Computed values

According to r²SCAN+rVV10 with HSE06 band edges, orthorhombic Ca2Ge(001) on top of SiO2(001) [P41212] has a valence band offset of Ca2Ge with respect to SiO2 of 5.46 eV and a conduction band offset of Ca2Ge with respect to SiO2 of -1.40 eV.
According to r²SCAN+rVV10 with HSE06 band edges, cubic CoSb3(110) on top of rhombohedral RbLaSe2(10-14) has a valence band offset of CoSb3 with respect to RbLaSe2 of 1.60 eV and a conduction band offset of CoSb3 with respect to RbLaSe2 of -0.474 eV.
At the r²SCAN+rVV10 with HSE06 band edges level, orthorhombic ZnSiN2(010) on top of orthorhombic AlGaN2(100) [wurtzite (11-20)], lattice match 3 shows a valence band offset of ZnSiN2 with respect to AlGaN2 of 0.0354 eV and a conduction band offset of ZnSiN2 with respect to AlGaN2 of 0.526 eV.
At the r²SCAN+rVV10 with HSE06 band edges level, cubic KZnF3(100) on top of orthorhombic CsPbBr3(010) shows a valence band offset of KZnF3 with respect to CsPbBr3 of -3.26 eV and a conduction band offset of KZnF3 with respect to CsPbBr3 of 1.45 eV.
According to r²SCAN+rVV10 with HSE06 band edges, orthorhombic YCrO3(001) on top of tetragonal Ga2AsP(100) [zincblende (110)] has a valence band offset of YCrO3 with respect to Ga2AsP of -1.87 eV and a conduction band offset of YCrO3 with respect to Ga2AsP of 0.800 eV.
At the r²SCAN+rVV10 with HSE06 band edges level, tetragonal CdSnP2(110) on top of tetragonal CdGeAs2(110) shows a valence band offset of CdSnP2 with respect to CdGeAs2 of -0.406 eV and a conduction band offset of CdSnP2 with respect to CdGeAs2 of 0.339 eV.
According to r²SCAN+rVV10 with HSE06 band edges, I41/amd TiO2(101) on I-42d SiO2(110) has a valence band offset of TiO2 with respect to SiO2 of 0.885 eV and a conduction band offset of TiO2 with respect to SiO2 of -3.35 eV.
According to r²SCAN+rVV10 with HSE06 band edges, cubic LiBr(100) on top of tetragonal Bi2O2Se(101) has a valence band offset of LiBr with respect to Bi2O2Se of -1.62 eV and a conduction band offset of LiBr with respect to Bi2O2Se of 3.56 eV.
According to r²SCAN+rVV10 with HSE06 band edges, F-43m ZnS(110) on I4/mmm Bi2O2Se(101), fit 2 has a valence band offset of ZnS with respect to Bi2O2Se of -0.473 eV and a conduction band offset of ZnS with respect to Bi2O2Se of 1.98 eV.
According to r²SCAN+rVV10 with HSE06 band edges, tetragonal BaTiO3(100) on top of tetragonal PbBrF(001) has a valence band offset of BaTiO3 with respect to PbBrF of 1.10 eV and a conduction band offset of BaTiO3 with respect to PbBrF of 1.13 eV.
At the r²SCAN+rVV10 with HSE06 band edges level, P63mc CdS(11-20) on R-3m RbYS2(10-14), fit 2 shows a valence band offset of CdS with respect to RbYS2 of -0.305 eV and a conduction band offset of CdS with respect to RbYS2 of -1.33 eV.
According to r²SCAN+rVV10 with HSE06 band edges, tetragonal CaWO4(001) on top of cubic Gd2Ti2O7(100) (remark: 4f levels left out) has a valence band offset of CaWO4 with respect to Gd2Ti2O7 of 0.590 eV and a conduction band offset of CaWO4 with respect to Gd2Ti2O7 of 1.68 eV.